Calculated properties

GaZr2Si3 (Pmma)
functional: r²SCAN
net magnetization: 0.00 μB/atom

Zr6YLa7N14 (R-3)
functional: r²SCAN
net magnetization: 0.00 μB/atom

Ta9Zr4C11 (P-1)
functional: r²SCAN
net magnetization: 0.00 μB/atom

CuZr5Ge3 (P63/mcm)
functional: r²SCAN
net magnetization: 0.00 μB/atom

SnSe (Cmc21)
functional: HSE06+D3
net magnetization: 0.00 μB/atom

Sr4KP2I3 (P-3m1)
functional: r²SCAN
net magnetization: 0.00 μB/atom

Co3Si (Cmmm)
functional: r²SCAN
net magnetization: 1.06 μB/atom

NbSiSe3 (R-3)
functional: r2SCAN+rVV10
net magnetization: 0.00 μB/atom

Pd2S3 (Pmmn)
functional: vdW-DF3-opt2
net magnetization: 0.00 μB/atom

Nb10Ge7 (P-31m)
functional: r²SCAN
net magnetization: 0.00 μB/atom

Al2TmGe2 (P4/nmm)
functional: r²SCAN
remark: 4f moments left out
net magnetization: 0.00 μB/atom

YCuTe2 (R3m)
functional: HSE06+D3
net magnetization: 0.00 μB/atom